We ran r2SCAN-D4//ωB97X-D3(BJ) on the gas-phase dissociative electron attachment e⁻ + IrCp(CO)(NH3) → Ir(CO)(NH3) + Cp⁻ (remark: not checked against measurements) and found that its thermodynamic threshold (T = 0 K) is 1.16 eV.

We ran HSE06 ΔSCF on r2SCAN geometries on a Zn atom (neighbours O at 2.01, 2.04, 2.05 and 2.33 Å; H at 1.64 Å; nearest metal Zn at 2.67 Å; 1.64 Å from the defect) at interstitial H (charge -1; as H on metal; nearest metals Zn at 1.6 Å, Zn at 1.7 Å, Zn at 2.7 Å, Zn at 3.0 Å and Zn at 3.0 Å) in amorphous In-Ga-Zn oxide (In:Ga:Zn = 1:3:6) (remark: not checked against measurements; a learned potential made the glass; usually not the lowest form at this charge; without the cell's charged background, about 0.2 eV higher per unit of positive charge) and found that its Zn 2p core-level shift (CLS) from the mean Zn binding energy in the pristine film is 0.37 eV.

When CH3Cl adsorbed on the Mo(110) surface is calculated with r2SCAN+rVV10//rev-vdW-DF2 (remark: the same calculation in rev-vdW-DF2 missed its lab check), the ΔE_ads (negative for stable adsorption) is -0.81 eV and the E_f [CH4(g)/HCl(g)/H2(g) reference] is 0.13 eV.

When the gas-phase formation of IrCl2I and HCl from IrCl3 and HI by protonolysis is calculated with CCSD(T)//ωB97X-D3(BJ) (remark: the same calculation in ωB97M-V missed its lab check on transition metals' reaction enthalpies; strong spin-orbit coupling is left out), the enthalpy change from reactants to products at 298 K is -61.6 kJ mol⁻¹.

When the initial uptake of (benzene)(1,3-cyclohexadiene)ruthenium with no inhibitor on clean Co(0001) compared with amorphous SiO2 with an OH density of 4.1 nm⁻² (precursor pressure at the surface 10 Pa) is calculated with transition-state theory on optB88-vdW//r2SCAN+rVV10 (no better than guessing on published processes) (remark: r2SCAN+rVV10 missed its lab check on sticking probabilities; first steps on ideal surfaces, not a film's selectivity; one patch of a glass that a learned potential made; the limits are for a further step that takes 1 s or no time; the slab has a lower form; this approach missed its lab check on selectivity; uptake on Co(0001) may be too high; uptake on SiO2 may be too low), the lower bound on log10 of the ratio of uptake rates, Co(0001) to SiO2, at 150 °C is 0.0, the lower bound on log10 of the ratio of uptake rates, Co(0001) to SiO2, at 250 °C is 0.6, the lower bound on log10 of the ratio of uptake rates, Co(0001) to SiO2, at 350 °C is 1.3, the upper estimate of log10 of the uptake rate on Co(0001) relative to SiO2 at 150 °C is 1.1, the upper estimate of log10 of the uptake rate on Co(0001) relative to SiO2 at 250 °C is 4.5 and the upper estimate of log10 of the uptake rate on Co(0001) relative to SiO2 at 350 °C is 6.9.

When the reaction Si-O + HF → Si-F + H-O of one molecule with one Si-O bond in MgSiO3 glass (at one 1.62 Å bond picked for a low product, with the attacked Si bonded to 4 O, and the leaving O to 1 Si and 2 Mg at angles of 91° and 170° to the bond, in the product) is calculated with r2SCAN+rVV10 (remark: a learned potential made the glass; other bonds change too; the molecule splits at another bond first), the Si(attacked)–O(leaving) distance is 3.44 Å, the distance of the molecule's fluorine atom from the attacked silicon atom is 1.69 Å, the F–H distance (F from the molecule, H the transferred atom) is 3.05 Å and the interatomic distance between the departing O and the migrating H is 0.96 Å.

We ran HISS on missing O atom near the interface of a GeO2 film on Ge(001) (5.1 Å into the amorphous GeO2 from interface 2, total charge 0, reaction: Ge-Ge + H2 → Ge-H + H-Ge) (remark: one path at one site in one model; may include a change elsewhere in the stack; not checked against measurements) and found that its barrier for the forward reaction is 1.64 eV, its reverse reaction barrier is 2.92 eV and its reaction energy, ΔE is -1.28 eV.

We ran B2GP-PLYP-D3(BJ)//ωB97X-D3(BJ) on gas-phase negative ion formation via e⁻ + ZrHF3 → ZrHF2 + F⁻ (remark: not checked against measurements) and found that its thermodynamic threshold (T = 0 K) is 3.48 eV.

When one W atom on free-standing monolayer 1T-PtS2 with one S vacancy in the upper face (where it lands from above) is calculated with r2SCAN+rVV10 (remark: this method missed its lab check), the h above the central plane of the sheet is 1.28 Å.

When the third transition state in the aqueous cleavage of the Si-Si bond of SiH(SiH3)2-SiH3 (a cluster model of silicon) by NH2O⁻ (3 further explicit waters, etchant at 1 mol/L, associative path; at this point: Si-O forms and H transfer) is calculated with ωB97M-V/SMD//B3LYP-D4, the IAO-derived charge of the silicon center is 0.65 e, the IAO atomic charge on the departing Si atom is -0.03 e and the Wiberg index of the developing Si···O bond is 0.22.

When gas-phase negative ion formation via e⁻ + NbOF3 → NbF3 + O⁻ is calculated with B2GP-PLYP-D3(BJ)//ωB97X-D3(BJ) (remark: not checked against measurements; a ground state's spin is unsure), the thermodynamic threshold (T = 0 K) is 6.55 eV.

When a Hf atom (in C12H15HfO; bonded to O and 10 C, and to O of the surface) of the adsorbed product of the step O-Hf(MeCp)2(OMe)* + H2O + H2O → O-Hf(MeCp)2(OH)* + MeOH + H2O (earlier: Hf(MeCp)2Me(OMe) binds at O-H and loses Me as CH4) on α-cristobalite SiO2(101) surface with 4.9 single silanol groups per nm² (adsorbed at a surface density of 0.61 × 10¹⁴ per cm²) is calculated with PBEsol ΔSCF on r2SCAN+rVV10 geometries (remark: its lab check passed, but had no case like this; its calibration, in a metal, may not carry over; the product may have lower forms; less sure for a transition metal in a compound), the Hf 4f7/2 core ionization energy (relative to the vacuum level of the surface with no adsorbate, calibrated using one experimental peak) is 21.67 eV.